Calculated properties

| Compound | Symmetry | Functional | Result |
|---|---|---|---|
| Ca3 Pu1 Te4 | P4/mmm | r2SCAN+rVV10 | nearest-neighbour bond length d(Ca–Te) 3.16 Å; nearest-neighbour bond length d(Pu–Te) 3.17 Å |
| SrAg2SnF8 | P2/m | DFT-r2SCAN | nearest-neighbour bond length d(Sn–F) 1.97 Å; nearest-neighbour bond length d(Ag–F) 2.37 Å; nearest-neighbour bond length d(Sr–F) 2.43 Å |
| Ge2 Ni1 Sc1 | R-3m | DFT-r2SCAN | nearest-neighbour bond length d(Ni–Ge) 2.40 Å; nearest-neighbour bond length d(Sc–Ge) 2.77 Å |
| Ce1 Na2 O4 Y1 | P2/m | r2SCAN+U | nearest-neighbour bond length d(Y–O) 2.29 Å; nearest-neighbour bond length d(Ce–O) 2.38 Å; nearest-neighbour bond length d(Na–O) 2.52 Å |
| Hf2 Rb1 Se4 | C2/m | r2SCAN+rVV10 | nearest-neighbour bond length d(Hf–Se) 2.68 Å; nearest-neighbour bond length d(Rb–Se) 3.39 Å |
| Cr3 Cu1 Ni12 | P4/mmm | DFT-r2SCAN | nearest-neighbour bond length d(Ni–Cu) 2.48 Å; nearest-neighbour Ni–Ni distance 2.48 Å; nearest-neighbour bond length d(Cr–Ni) 2.49 Å |
| CeMn2I8 | C2/m | r2SCAN+U+rVV10 | nearest-neighbour bond length d(Mn–I) 2.71 Å; nearest-neighbour bond length d(Ce–I) 2.93 Å |
| Pd6 Rh1 V2 | C2/m | DFT-r2SCAN | nearest-neighbour Pd–Pd distance 2.63 Å; nearest-neighbour bond length d(V–Pd) 2.66 Å; nearest-neighbour bond length d(V–Rh) 2.66 Å |